Computed values

According to r2SCAN meta-GGA, TiWSi2O8 (Imm2) has a mass density of 6.159 g/cm³, a ⟨dNN⟩ of 1.790 Å, a lattice parameter b of 6.220 Å, a cell parameter along the c axis of 5.902 Å, an average nearest-neighbor distance around W (CN = 6) of 1.973 Å and an average nearest-neighbor distance around Ti (CN = 6) of 2.003 Å.
According to r2SCAN meta-GGA, YScS2 (P4/mmm) has a mass density of 4.194 g/cm³, a ⟨dNN⟩ of 2.695 Å, an average nearest-neighbor distance around Sc (CN = 6) of 2.696 Å and an average nearest-neighbor distance around Y (CN = 6) of 2.696 Å.
At the GGA-PBEsol level, intermetallic WRu (P4/nmm, No. 129) shows a mass density of 16.16 g/cm³, a ⟨dNN⟩ of 2.673 Å, a unit-cell edge length a of 3.815 Å, a cell parameter along the c axis of 8.045 Å and a ⟨dNN⟩ (Ru site, 12-fold coordination) of 2.719 Å.
According to r2SCAN meta-GGA, LaTeO3F (P-1, No. 2) has a mass density of 4.728 g/cm³, a ⟨dNN⟩ of 2.027 Å, a unit-cell edge length a of 4.633 Å, a lattice parameter b of 6.933 Å, a cell parameter along the c axis of 7.397 Å and an average nearest-neighbor distance around Te (CN = 3) of 1.871 Å.
According to r2SCAN meta-GGA, Tl3In5S4 (thallium indium sulfide) (P3m1, No. 156) has a mass density of 6.531 g/cm³, a ⟨dNN⟩ of 2.793 Å, a unit-cell edge length a of 8.127 Å, a cell parameter along the c axis of 5.847 Å, an average nearest-neighbor distance around In (CN = 3) of 2.783 Å and an average nearest-neighbor distance around Tl (CN = 3) of 3.098 Å.
According to r²SCAN+D3(BJ), WSeCl4 (P-1, No. 2) has a mass density of 4.206 g/cm³, a ⟨dNN⟩ of 2.272 Å, a unit-cell edge length a of 6.101 Å, a lattice parameter b of 6.985 Å, a cell parameter along the c axis of 8.254 Å and a d_avg (Se site to first-shell neighbours) of 2.214 Å.
At the r2SCAN meta-GGA level, L10 CdPt shows a mass density of 15.01 g/cm³, a ⟨dNN⟩ of 2.849 Å, a unit-cell edge length a of 2.976 Å, a cell parameter along the c axis of 3.843 Å and a ⟨dNN⟩ (Cd site, 12-fold coordination) of 2.891 Å.
According to r2SCAN meta-GGA, intermetallic HfAuAl (P63/mmc, No. 194) has a mass density of 12.43 g/cm³, a ⟨dNN⟩ of 2.706 Å, a unit-cell edge length a of 4.427 Å, a cell parameter along the c axis of 6.336 Å and a ⟨dNN⟩ (Hf site, 14-fold coordination) of 3.030 Å.